tetragonal BaTiO3 (P4mm), Mo on Ba's site; r2SCAN with HSE06 band edges (remark: the perfect host is probably unstable at 0 K; a charge may not be stable); 0–0 transition energy for hole capture starting from charge state +3 1.91 eV; reorganization energy for hole capture by the q = +3 defect 0.78 eV; mean phonon energy ħω for hole capture at q = +3 70 meV; lower bound on the Huang–Rhys factor S for hole capture in charge state +3 11.2; crossing-point barrier for nonradiative multiphonon hole capture by the center in charge state +3 0.41 eV; PL FWHM (300 K, hole capture, initial charge +3) 0.59 eV
polar orthorhombic O2Zr, Rh_{Zr}; r2SCAN with HSE06 band edges; 0–0 transition energy for electron capture starting from charge state 0 3.39 eV; Franck–Condon shift for electron capture at charge 0 0.83 eV; mean phonon energy of the q → q − 1 electron-capture transition with q = 0 69 meV; lower bound on the HR factor for electron capture at charge 0 12.1; classical NMP barrier (e⁻ capture, initial charge state 0) 1.96 eV; free-to-bound emission linewidth at 300 K (electron capture in charge state 0) 0.61 eV